DFT results

Si dangling bond with two Si and one O back bonds near the interface of Si(001) with an Al$_{2}$O$_{3}$/SiO$_{2}$ stack, 0.6 Å into the Si from interface 1, the upper (001) face of Si against SiO2, Fermi level at the VBM of Si, against H2 molecules
functional: HISS
remark: one site in one model; not checked against measurements
E$_{f}$ from the H-passivated site, q = +1: 1.12 eV
E$_{f}$ from the H-passivated site, q = 0: 1.44 eV
E$_{f}$ from the H-passivated site, q = -1: 2.92 eV

SiO$_{2}$ on pseudomorphic Si$_{0.75}$Ge$_{0.25}$(001) with the in-plane lattice constant of Si, Si dangling bond (backed by two Si and one Ge, a model of the Pb1 centre) near the interface, 1.0 Å into the Si0.75Ge0.25 from interface 1, Fermi level at the VBM of Si0.75Ge0.25, against H2 molecules
functional: DFT (r2SCAN)
remark: one site in one model; not checked against measurements
E$_{f}$ from the H-passivated site, q = +1: 1.34 eV
E$_{f}$ from the H-passivated site, q = 0: 1.00 eV
E$_{f}$ from the H-passivated site, q = -1: 1.56 eV

threefold-coordinated Ga atom with one dangling bond and three As neighbours, near the interface between Al$_{2}$O$_{3}$ and In$_{0.5}$Ga$_{0.5}$As(110), 0.8 Å into the In0.5Ga0.5As from interface 2, the lower (110) face of In0.5Ga0.5As against Al2O3, Fermi level at the VBM of In0.5Ga0.5As, against H2 molecules
functional: HISS
remark: one site in one model; not checked against measurements
E$_{f}$ from the H-passivated site, q = +1: -0.57 eV
E$_{f}$ from the H-passivated site, q = 0: 0.86 eV
E$_{f}$ from the H-passivated site, q = -1: 2.39 eV

a Si dangling bond (backed by two Si and one O) near the interface of HfSiO4 on Si(001), 0.7 Å into the Si from interface 1, the upper (001) face of Si against HfSiO4, Fermi level at the VBM of Si, against H2 molecules
functional: HISS
remark: one site in one model; not checked against measurements
E$_{f}$ from the H-passivated site, q = +1: 0.86 eV
E$_{f}$ from the H-passivated site, q = 0: 1.36 eV
E$_{f}$ from the H-passivated site, q = -1: 2.75 eV

SiO$_{2}$/Si(001) (model 2), Si dangling bond (backed by three Si, a centre of the Pb family) near the interface, E$_{F}$ at VBM(Si), relative to H$_{2}$ molecules, site 1.3 Å into Si from interface 2
functional: hybrid DFT (HSE06)
remark: one site in one model; not checked against measurements
E$_{f}$ from the H-passivated site, q = +1: 1.32 eV
E$_{f}$ from the H-passivated site, q = 0: 1.13 eV
E$_{f}$ from the H-passivated site, q = -1: 1.86 eV

an O dangling bond (backed by one Hf) near the interface of amorphous HfO2 on monolayer WSe2, 1.3 Å into the amorphous HfO2 from interface 1, Fermi level at the VBM of monolayer WSe2, against H2 molecules
functional: r2SCAN+rVV10
remark: one site in one model; not checked against measurements
E$_{f}$ from the H-passivated site, q = +1: 2.98 eV
E$_{f}$ from the H-passivated site, q = 0: 3.10 eV
E$_{f}$ from the H-passivated site, q = -1: 2.72 eV

Si dangling bond with one back bond each to Ge, O and Si near the SiO$_{2}$/Si$_{0.5}$Ge$_{0.5}$(001) interface (Si$_{0.5}$Ge$_{0.5}$ strained to Si), 0.7 Å into the Si0.5Ge0.5 from interface 2, Fermi level at the VBM of Si0.5Ge0.5, against H2 molecules
functional: hybrid DFT (HSE06)
remark: one site in one model; not checked against measurements
E$_{f}$ from the H-passivated site, q = +1: 0.94 eV
E$_{f}$ from the H-passivated site, q = 0: 1.05 eV
E$_{f}$ from the H-passivated site, q = -1: 1.91 eV

As dangling bond (back-bonded to two Ga and one Al) near the Al$_{2}$O$_{3}$/As-terminated GaAs(001) interface, 1.0 Å into the GaAs from interface 2, the lower As-terminated (001) face of GaAs against Al2O3, Fermi level at the VBM of GaAs, against H2 molecules
functional: hybrid DFT (HSE06)
remark: one site in one model; not checked against measurements
E$_{f}$ from the H-passivated site, q = +1: -1.07 eV
E$_{f}$ from the H-passivated site, q = -1: 1.11 eV

Si dangling bond back-bonded to three C atoms near the SiO$_{2}$/4H-SiC(11$\bar{2}$0) interface, 0.8 Å into the 4H-SiC from interface 2, Fermi level at the VBM of 4H-SiC, against H2 molecules
functional: DFT (r2SCAN)
remark: one site in one model; not checked against measurements
E$_{f}$ from the H-passivated site, q = +1: 0.12 eV
E$_{f}$ from the H-passivated site, q = 0: 1.36 eV
E$_{f}$ from the H-passivated site, q = -1: 3.93 eV

an N dangling bond (backed by three Ga) near the interface of Si3N4 on the polar faces of GaN, 1.0 Å into the GaN from interface 2, the N face, (000-1), of GaN against Si3N4, Fermi level at the VBM of GaN, against H2 molecules
functional: hybrid DFT (HSE06)
remark: one site in one model; not checked against measurements
E$_{f}$ from the H-passivated site, q = 0: 2.59 eV
E$_{f}$ from the H-passivated site, q = -1: 3.91 eV

Si_2O≡Si dangling bond near the Si(001)/HfO$_{2}$ interface, 0.6 Å into the Si from interface 2, the lower (001) face of Si against HfO2, Fermi level at the VBM of Si, against H2 molecules
functional: hybrid DFT (HSE06)
remark: one site in one model; not checked against measurements
E$_{f}$ from the H-passivated site, q = +1: 0.99 eV
E$_{f}$ from the H-passivated site, q = 0: 1.31 eV
E$_{f}$ from the H-passivated site, q = -1: 2.31 eV

near-interface dangling-bond defect on a Si atom bonded to three other Si atoms, in Hf$_{0.5}$Zr$_{0.5}$O$_{2}$/SiO$_{2}$ on (001) silicon, 0.6 Å into the Si from interface 1, the upper (001) face of Si against SiO2, Fermi level at the VBM of Si, against H2 molecules
functional: hybrid DFT (HSE06)
remark: one site in one model; not checked against measurements
E$_{f}$ from the H-passivated site, q = +1: 1.19 eV
E$_{f}$ from the H-passivated site, q = 0: 1.18 eV
E$_{f}$ from the H-passivated site, q = -1: 2.00 eV